Simulation summary

[CCSD(T) with measured sublimation enthalpies] reaction Ru(CH2CHCHCH2)(PhEt)(g) + H2(g) → Ru(s) + PhEt(g) + 2 C2H4(g), PhEt: ethylbenzene: ΔH(298 K) of reaction = -0.64 eV